First-principles data

compound  symmetry  theory  remark  average volume per atom [Å^3/atom]
ReMo2PtSe8  P2/m  GFN1-xTB (tight binding)  doubtful: it relaxed to a cell whose proportions differ from the given one's by over 8%  19.4